Computed values

HSE gives the neutral argon interstitial (Arᵢ) in LaRhGa₆ [P4/mmm] (supercell of 32 atoms) a near-Fermi-level density of states (DOS, window half-width ≈ 0.4 eV) of 0.240 states/eV per atom. LDA predicts that an aluminum atom occupying a silicon lattice site (AlSi) in Zr₅Sn₃Si [P6₃/mcm] (1 of 4 replaced) has a near-Fermi-level density of states (DOS, window half-width ≈ 0.4 eV) of 0.624 states/eV per atom. r²SCAN predicts that Hf₈NbC₆ [C2/m] has a near-Fermi-level density of states (DOS, window half-width ≈ 0.4 eV) of 0.446 states/eV per atom. GGA-PBEsol predicts that Pt substituting for Ti (6-fold site) in TiO [P-62m] (1 in 18) has a near-Fermi-level density of states (DOS, window half-width ≈ 0.4 eV) of 0.244 states/eV per atom. GGA-PBEsol gives an indium atom occupying a gallium lattice site (InGa) in Ti₂Ru₃Ga [P3̄m1] (1 of 6 replaced) a near-Fermi-level density of states (DOS, window half-width ≈ 0.4 eV) of 0.578 states/eV per atom. SCAN+rVV10 predicts that a niobium atom occupying a vanadium lattice site (Nb_{V}) (8-fold site) in V₇Sn [I4/mmm] (1 of 28 replaced) has a near-Fermi-level density of states (DOS, window half-width ≈ 0.4 eV) of 1.114 states/eV per atom. r²SCAN predicts that Y substituting for Ta in rock-salt TaC [Fm-3m] (1 in 16) has a near-Fermi-level density of states (DOS, window half-width ≈ 0.4 eV) of 0.310 states/eV per atom. SCAN predicts that ZrGaSe [P4/nmm] has a near-Fermi-level density of states (DOS, window half-width ≈ 0.4 eV) of 0.481 states/eV per atom. N12 predicts that Ta2AlC MAX phase [P63/mmc] has a near-Fermi-level density of states (DOS, window half-width ≈ 0.4 eV) of 0.312 states/eV per atom. rev-vdW-DF2 gives a neutral gallium-on-antimony antisite defect (GaSb) (site 2 of 3) in In₃Ga₃PSb₅ [Pmm2] (supercell of 24 atoms) a near-Fermi-level density of states (DOS, window half-width ≈ 0.4 eV) of 0.270 states/eV per atom. r²SCAN gives a neutral In-on-Sn antisite in Ni8InSn2 [Immm] (33-atom cell) a near-Fermi-level density of states (DOS, window half-width ≈ 0.4 eV) of 0.912 states/eV per atom. GGA-PBEsol predicts that Bi substituting for Sn (site 1 of 2) in SnSi3C2Ge2 [Pm] (1 in 4) has a near-Fermi-level density of states (DOS, window half-width ≈ 0.4 eV) of 0.169 states/eV per atom. r²SCAN gives a neutral Sn vacancy (site 3 of 5) in La3ScSn12 [P4/mmm] (32-atom cell) a near-Fermi-level density of states (DOS, window half-width ≈ 0.4 eV) of 0.523 states/eV per atom. GGA-PBEsol predicts that Ti₂MoC₂Si [P3m1] has a near-Fermi-level density of states (DOS, window half-width ≈ 0.4 eV) of 0.401 states/eV per atom. GGA-PBEsol gives the neutral oxygen interstitial (Oᵢ) in Hf₃Ta₂NbC₆ [P1̄] (supercell of 24 atoms) a near-Fermi-level density of states (DOS, window half-width ≈ 0.4 eV) of 0.261 states/eV per atom. HISS gives the neutral oxygen interstitial (Oᵢ) in YFe₄Ni₈ [C2/m] (supercell of 26 atoms) a near-Fermi-level density of states (DOS, window half-width ≈ 0.4 eV) of 0.153 states/eV per atom, an electron spin polarization in an energy window around EF of 33.40 %, a total spin moment ms of the cell of 36.33 μ_B and a max. atomic spin moment ms of 3.380 μ_B.